MoCo2Al intermetallic in Fm-3m, no. 225, (110) surface plane, 4.1 Å thick by PBEsol+SOC → theoretical E_g 0.00 eV
GeO2 in Pna21, (010) surface, 14.3 Å film by r²SCAN+rVV10 → electron affinity 5.31 eV
K2Pb2AsSb in P3m1, neutral Sb-on-Pb antisite (next to 3 Sb), 24-atom cell, from the pure elements by HSE (remark: doubtful: it includes the strain energy of another functional's geometry) → ΔE_f 0.47 eV
zirconium tin telluride (ZrSnTe4) in P2/m, no. 10, 2D form, 2 ML by r²SCAN+D3(BJ)-ATM → WF 5.45 eV
magnesium cadmium telluride (Mg4CdTe5) in R3m, no. 160, (11-20) surface plane, 9.1 Å thick by vdW-DF-C09 → VBM depth below vacuum 5.74 eV
Pd8Au intermetallic in I4/mmm, no. 139 by GGA-PBEsol → mean atomic volume 14.8 A^3/atom
Nb2MoGa2 intermetallic in P4/mbm, no. 127, H_{i}^{0}, 30 atoms per supercell by r²SCAN → density of electronic states g(E) within roughly 0.4 eV on either side of the Fermi level 0.416 states/eV per atom
Ca2Mg6Y in P6/mmm by PET-OMat-S (machine-learned potential) → lowest zone-center optical phonon frequency (negative if imaginary) 87.98 cm^-1
Ag2Al intermetallic in P4/nmm, no. 129, (100) surface plane, 4.3 Å thick by r²SCAN → mean nearest-neighbour distance 2.781 angstrom, z_max − z_min of the slab's atomic positions 2.780 angstrom, shortest interatomic distance 2.747 angstrom
TiPt2Cu intermetallic in P4/mmm, no. 123, (110) surface plane, 11.4 Å thick by TM → theoretical E_g 0.00 eV
Nb4MoCN4 in P3m1, no. 156 by rev-vdW-DF2 → density of electronic states g(E) within roughly 0.4 eV on either side of the Fermi level 0.193 states/eV per atom
ruthenium palladium silicide (RuPd3Si4) in Pm, no. 6 by HSE (remark: doubtful: it includes the strain energy of another functional's geometry) → E_form -0.71 eV/atom
BaPtGa3 intermetallic in I4mm, no. 107, (100) surface plane, 8.9 Å thick by HSE (remark: doubtful) → density of electronic states g(E) within roughly 0.2 eV on either side of the Fermi level 0.418 states/eV per atom
gold fluoride (AuF2) in Cmce, no. 64, 2D form, 1 layer thick by HSE06+D3(BJ) → theoretical E_g 0.00 eV
LaIr2GeP in Cmme, no. 67 by optB86b-vdW → density of electronic states g(E) within roughly 0.4 eV on either side of the Fermi level 0.560 states/eV per atom
lithium chromium selenide (LiCrSe2) in R-3m, no. 166, (11-20) surface plane, 3.7 Å thick by GGA-PBEsol → magnetic moment 0.75 μB/atom